Simulation summary

r2SCAN run on tetragonal SnLa₂N₂Se₂ (I4/mmm, #139) (remark: doubtful) finished: hole effective mass (harmonic mean over directions) = 0.415 m_0
revTPSS run on orthorhombic SeOH₂ (Pca2₁, #29) finished: hole effective mass (harmonic mean over directions) = 1.930 m_0